Calculated properties

SiO2(101) (α-cristobalite, 4.9 single silanols/nm²), band of the rock of CH3 bonded to O (4 modes per cell) at the reacting site after the step O-Hf(OMe)3* → O-HfH(OMe)2* + H2C=O (earlier: Hf(OMe)4 monomer binds at O-H and loses OMe as MeOH), in-plane cell area of 1.6 nm² by rev-vdW-DF2 (remark: not checked against measurements; the product may have lower forms) → infrared intensity (per cell, field normal to the surface) 1.1 km/mol
β-Si3N4(0001) with 6.0 NH2 and 6.0 NH per nm², band of the scissor of CH2 bonded to two C (2 modes per cell) at the reacting site after the step Ru(chd)(CO)3 → Ru(chd)(CO)2* + CO (chd = 1,3-cyclohexadiene), 1.5 nm² cell by r2SCAN+rVV10 (remark: not checked against measurements; the product may have lower forms) → infrared intensity (per cell, field normal to the surface) 1.3 km/mol
bare Si(001) slab with the (2×1) reconstruction, band of the bend of GeH bonded to three Si (2 modes per cell) at the reacting site after the step PH3(g) → PH2* + H* (at the two atoms of one dimer (bare Si and bare Ge)), in-plane cell area of 2.4 nm² by r2SCAN+rVV10 (remark: not checked against measurements; the product may have lower forms) → infrared intensity (per cell, field normal to the surface) 0.0 km/mol
a-InGaZnO4 surface at a coverage of 6.9 OH/nm², band of the O-H stretch of hydrogen-bonded OH bonded to Ga and In (one mode per cell) at the reacting site after the step O-H* + O-SiH2(NEt2)* → (O)2SiH2* + HNEt2 (earlier: SiH2(NEt2)2 binds at O-H and loses NEt2 as HNEt2), in-plane cell area of 1.2 nm² by rev-vdW-DF2 (remark: not checked against measurements; one small patch, and a learned potential made the glass; the product may have lower forms) → infrared intensity (per cell, field normal to the surface) 9.1 km/mol